Calculated properties

compound & symmetry & theory & calculated Eg [eV] \\
\hline
hafnium zirconate & No. 7 & PBE0@PBE & 6.75 \\